Ta(NtBu)(NMe2)3 adsorbed on α-cristobalite SiO2(101) with 4.9 single silanols per nm², coverage 0.61 per nm², reacted: TaC10H29N4 (with H2 from the surface, on O) by ωB97M-V//r2SCAN+rVV10 (remark: the same calculation in r2SCAN+rVV10 missed its lab check; other products may be lower) => reaction energy for chemisorption from the gas, with reaction at the surface (negative = exothermic) -2.87 eV
B2H6 on p(2×2)-O/Ru(0001), 0.25 ML O in hcp hollows, coverage 0.99 per nm², reacted: split into B2H5 (on Ru) and H (on Ru), 2 B-H bonds opened by rev-vdW-DF2 (remark: not checked against measurements; other products may be lower) => reaction energy for chemisorption from the gas, with reaction at the surface (negative = exothermic) -1.77 eV
H2O on GaAs(110) where each outermost Ga holds one OH and each outermost As holds one H, coverage 0.74 per nm², reacted: split into OH2 (with H from the surface, unbound) and H (on O), 1 O-H bond opened by rev-vdW-DF2//r2SCAN+rVV10 (remark: not checked against measurements; the surface is metastable, as it has a lower form; other products may be lower) => reaction energy for chemisorption from the gas, with reaction at the surface (negative = exothermic) -1.10 eV
SnCl4 adsorbed on Ir(111), with a quarter layer of O in fcc hollows (2×2), coverage 0.98 per nm², reacted: split into SnCl (on Ir) and 3 × Cl (on Ir), 3 Sn-Cl bonds opened by rev-vdW-DF2 (remark: not checked against measurements; other products may be lower) => reaction energy for chemisorption from the gas, with reaction at the surface (negative = exothermic) -2.61 eV
InMe3 adsorbed on amorphous Al2O3 with 7.2 F per nm², coverage 0.90 per nm², reacted: split into InC2H6 (on F) and CH3 (on Al), 1 In-C bond opened by HSE06-D3//r2SCAN+rVV10 (remark: not checked against measurements; one small patch, and a learned potential made the glass; the surface is metastable, as it has a lower form; other products may be lower) => reaction energy for chemisorption from the gas, with reaction at the surface (negative = exothermic) -1.84 eV
NH adsorbed on hydroxylated anatase TiO2(001), with 4.7 terminal OH per nm², coverage 0.78 per nm², reacted: NH2 (with H from the surface, on O) by RPBE-D3//r2SCAN+rVV10 (remark: not checked against measurements; the real surface's reconstruction is left out; other products may be lower) => reaction energy for chemisorption from the gas, with reaction at the surface (negative = exothermic) -2.13 eV
H2S adsorbed on bare monoclinic HfO2(-111), coverage 0.76 per nm², reacted: split into SH (on Hf) and H (on O), 1 S-H bond opened by rev-vdW-DF2//r2SCAN+rVV10 (remark: not checked against measurements; other products may be lower) => reaction energy for chemisorption from the gas, with reaction at the surface (negative = exothermic) -1.35 eV
PhSH adsorbed on bare W(110), coverage 0.88 per nm², reacted: split into C6H5S (on W) and H (on W), 1 S-H bond opened by rev-vdW-DF2 (remark: the same calculation in r2SCAN+rVV10 missed its lab check; other products may be lower) => reaction energy for chemisorption from the gas, with reaction at the surface (negative = exothermic) -5.24 eV
SiH2Cl2 adsorbed on the clean InP(110) surface, coverage 0.68 per nm², reacted: split into SiH2Cl (on P) and Cl (on In), 1 Si-Cl bond opened by rev-vdW-DF2//r2SCAN+rVV10 (remark: the same calculation in r2SCAN+rVV10 missed its lab check; other products may be lower) => reaction energy for chemisorption from the gas, with reaction at the surface (negative = exothermic) -1.17 eV
N2O/Pt(111), clean surface, coverage 0.94 per nm², reacted: split into N2 (on Pt) and O (on Pt), 1 N-O bond opened by vdW-DF2 (remark: the same calculation in r2SCAN+rVV10 missed its lab check; other products may be lower) => reaction energy for chemisorption from the gas, with reaction at the surface (negative = exothermic) -1.66 eV
NF3/Rh(111), clean surface, coverage 1.01 per nm², reacted: split into N (on Rh) and 3 × F (on Rh), 3 F-N bonds opened by rev-vdW-DF2 (remark: the same calculation in r2SCAN+rVV10 missed its lab check; other products may be lower) => reaction energy for chemisorption from the gas, with reaction at the surface (negative = exothermic) -6.25 eV
BCl3 on hydroxylated wurtzite ZnO (10-10) with 3.0 on-top OH, 3.0 bridging OH and 3.0 co-adsorbed H2O molecules per nm², coverage 0.75 per nm², reacted: split into BOHCl2 (with OH from the surface, unbound) and Cl (on Zn), 1 B-Cl bond opened by rev-vdW-DF2//r2SCAN+rVV10 (remark: not checked against measurements; other products may be lower) => reaction energy for chemisorption from the gas, with reaction at the surface (negative = exothermic) -1.76 eV
AsH3 on clean Ge(100)-p(2×2) with buckled dimers, coverage 0.78 per nm², reacted: split into AsH2 (on Ge) and H (on Ge), 1 As-H bond opened by ωB97M-V//r2SCAN+rVV10 (remark: the same calculation in r2SCAN+rVV10 missed its lab check; other products may be lower) => reaction energy for chemisorption from the gas, with reaction at the surface (negative = exothermic) -1.56 eV
CH3 on the Si(100)-(2×1):H surface, one H on every dimer atom, coverage 0.85 per nm², reacted: CH4 (with H from the surface, unbound) by ωB97M-V//r2SCAN+rVV10 (remark: not checked against measurements; other products may be lower) => reaction energy for chemisorption from the gas, with reaction at the surface (negative = exothermic) -1.32 eV
SiH(NMe2)3 adsorbed on bare CoSi2(111), ending in a Si-Co-Si trilayer, coverage 0.91 per nm², reacted: split into SiC6H18N3 (on Co and Si) and H (on Co), 1 Si-H bond opened by vdW-DF2 (remark: not checked against measurements; other products may be lower) => reaction energy for chemisorption from the gas, with reaction at the surface (negative = exothermic) -0.60 eV
ZnEt2 adsorbed on bare Ti(0001), coverage 0.84 per nm², reacted: split into ZnC2H5 (on Ti), C2H2 (on Ti) and 3 × H (on Ti), 1 Zn-C and 3 C-H bonds opened by vdW-DF2 (remark: the same calculation in r2SCAN+rVV10 missed its lab check; other products may be lower) => reaction energy for chemisorption from the gas, with reaction at the surface (negative = exothermic) -4.26 eV
SOCl2 adsorbed on the hydrogen-terminated Si0.5Ge0.5(100) surface with a (2×1) dimer reconstruction and a single H on each dimer atom, coverage 0.82 per nm², reacted: split into SOCl (on Si) and Cl (on Ge), 1 S-Cl bond opened by rev-vdW-DF2//r2SCAN+rVV10 (remark: not checked against measurements; one random arrangement of the alloy; other products may be lower) => reaction energy for chemisorption from the gas, with reaction at the surface (negative = exothermic) -1.51 eV
HCl on AlN(10-10) where each outermost Al holds one OH and each outermost N holds one H, coverage 1.08 per nm², reacted: split into Cl (unbound) and H (on O), 1 Cl-H bond opened by ωB97M-V//r2SCAN+rVV10 (remark: not checked against measurements; the surface is metastable, as it has a lower form) => reaction energy for chemisorption from the gas, with reaction at the surface (negative = exothermic) -0.67 eV
Si2Cl6 adsorbed on bare β-Ga2O3(010), coverage 0.73 per nm², reacted: split into Si2Cl4 (on O) and 2 × Cl (on Ga), 2 Si-Cl bonds opened by HSE06-D3//r2SCAN+rVV10 (remark: not checked against measurements; the surface is metastable, as it has a lower form; other products may be lower) => reaction energy for chemisorption from the gas, with reaction at the surface (negative = exothermic) -5.65 eV
H2S adsorbed on fluorinated bixbyite In2O3(111), with 3.4 bridging F per nm², coverage 0.56 per nm², reacted: split into SH (on In) and H (on O), 1 S-H bond opened by rev-vdW-DF2//r2SCAN+rVV10 (remark: not checked against measurements; other products may be lower) => reaction energy for chemisorption from the gas, with reaction at the surface (negative = exothermic) -0.88 eV
H2S adsorbed on hydroxylated monoclinic ZrO2(-111), with 4.5 bridging OH per nm², coverage 0.75 per nm², reacted: split into SH (on Zr) and H (on O), 1 S-H bond opened by HSE06-D3//r2SCAN+rVV10 (remark: not checked against measurements; other products may be lower) => reaction energy for chemisorption from the gas, with reaction at the surface (negative = exothermic) -1.36 eV
SiH2(NEt2)2 adsorbed on TiN(111), with a full layer of O in the places of the next N, and H on one O in three, coverage 0.62 per nm², reacted: SiC8H24N2 (with H2 from the surface, on O) by rev-vdW-DF2 (remark: not checked against measurements; an idealized termination; other products may be lower) => reaction energy for chemisorption from the gas, with reaction at the surface (negative = exothermic) -1.94 eV
AlCl3 on bare C-type (bixbyite) Y2O3(111), coverage 0.52 per nm², reacted: split into AlCl2 (on O and Y) and Cl (on Y), 1 Al-Cl bond opened by rev-vdW-DF2//r2SCAN+rVV10 (remark: not checked against measurements; counts from the monomer, though the vapour can be largely dimers; other products may be lower) => reaction energy for chemisorption from the gas, with reaction at the surface (negative = exothermic) -4.07 eV